DFT results

As6BaCa3Sr2 (R32) | DFT-PBEsol | E_form: -1.07 eV/atom
In2CO (I-42d) | DFT-r2SCAN | E_form: -0.32 eV/atom
Mo3Se8Sn (R-3) | DFT-HSE06 | E_form: -0.29 eV/atom
AlF6KSn (P1) | DFT-PBEsol | E_form: -2.98 eV/atom
K2Se4TaTl (I-42m) | DFT (LDA) | E_form: -0.89 eV/atom
Au4CuSi (Cmmm) | rev-vdW-DF2 (remark: doubtful: it includes the strain energy of another functional's geometry) | E_form: 0.04 eV/atom
BaCa3Pd (Pm-3m) | DFT (LDA) | E_form: -0.31 eV/atom
WHf2S2Se4 (C2) | BEEF-vdW | E_form: -0.99 eV/atom
AuY3Zn2 (P4/mmm) | AM05 | E_form: -0.52 eV/atom
Al3As2Sb (Imm2) | MACE-MPA-0+D3(BJ) (machine-learned potential) | E_form: -0.29 eV/atom
AgBaMg (P4/nmm) | DFT-HSE06 (remark: doubtful: it includes the strain energy of another functional's geometry) | E_form: -0.19 eV/atom
chalcopyrite MgP2Si | DFT-HSE06 (remark: doubtful: it includes the strain energy of another functional's geometry) | E_form: -0.49 eV/atom
TaPd2Al (P4/mmm) | MS0 | E_form: -0.69 eV/atom
HfS5SeZr2 (P3m1) | rev-vdW-DF2 | E_form: -1.71 eV/atom
Ag2SeSnTe2 (Cmc21) | PET-MAD-S 1.6 (machine-learned potential) | E_form: -0.19 eV/atom
Y2LiSb4 (P-4m2) | optB88-vdW | E_form: -0.72 eV/atom
Au2Cu2In (C2/m) | DFT-HSE06 | E_form: -0.12 eV/atom
ordered Hf0.75Ti0.25C (I4/mmm) | DFT-HSE06 (remark: doubtful: it includes the strain energy of another functional's geometry) | E_form: -1.00 eV/atom
YSc3Zn4 (P4/mmm) | DFT-r2SCAN | E_form: -0.40 eV/atom
Ge2HgPb3Te6 (C2/m) | DFT-PBEsol | E_form: -0.20 eV/atom
HfRuN2 (Pmma) | DFT-HSE06 (remark: doubtful: it includes the strain energy of another functional's geometry) | E_form: -0.56 eV/atom
LiNaSe (F-43m) | DFT-HSE06 | E_form: -1.22 eV/atom
C2H3CuClN (P21/m) | PET-OMAD-S (machine-learned potential) (remark: doubtful: it includes the strain energy of another functional's geometry) | E_form: -0.07 eV/atom
NbS12Y6 (R-3) | rMS-RPBEl (remark: doubtful: it includes the strain energy of another functional's geometry) | E_form: -1.70 eV/atom
Mg2Se2TeZn (I-4m2) | DFT-PBEsol | E_form: -0.87 eV/atom
CuTl3As2Se2 (P-4m2) | DFT-r2SCAN | E_form: -0.11 eV/atom
Ca2I6V (P-31m) | r²SCAN+D3(BJ)-ATM | E_form: -1.75 eV/atom
Ba6Te2S3Se (C2) | DFT-r2SCAN | E_form: -2.29 eV/atom
Ge2IrRu (P4/mmm) | DFT-r2SCAN | E_form: -0.04 eV/atom
Cd5S4Te2Zn (P1) | DFT-PBEsol | E_form: -0.55 eV/atom
LuZrPd2Sb2 (P-3m1) | DFT (LDA) | E_form: -0.83 eV/atom
CaO6WZn2 (R3) | DFT-r2SCAN | E_form: -2.26 eV/atom